We ran r2SCAN shifted to the HSE06 gap on NbO<sub>2</sub>F [Cc] and found that its static index of refraction (electronic only) is 2.00, its optical dielectric constant is 3.99, its index of refraction at 589 nm is 2.07, its long-wavelength birefringence is 0.320, its birefringence Δn at 589 nm is 0.361 and its V-number is 20. We ran r2SCAN+rVV10 shifted to the HSE06 gap on monoclinic SrIn2USe4 [P2/m] and found that its static index of refraction (electronic only) is 2.86, its optical dielectric constant is 8.15, its index of refraction at 589 nm is 3.19, its long-wavelength birefringence is 0.277, its birefringence Δn at 589 nm is 0.650 and its optical absorption edge at 1 μm⁻¹ (direct transitions only) is 1.59 eV.